Calculated properties

Formula; System; Theory; Remark; Bader charge on the reacting W atom in the transition state [e]; Bader charge on the reacting C atom in the transition state [e]; Bader charge on the reacting H atom in the transition state [e]
bare (110) face of tungsten; "reaction HfCp(NMe2)3 → C11H22HfN3* + H* (by C-H scission; HfCp(NMe2)3 = (cyclopentadienyl)tris(dimethylamido)hafnium) at a full inhibitor layer of (dimethylamino)trimethylsilane (bound by SiMe3(NMe2) → SiC5H14N* + ½ H2; 2.0 per nm²), 1.48 nm² cell"; r²SCAN+rVV10; the inhibitors move aside, over an unknown barrier; 0.24; -0.40; -0.10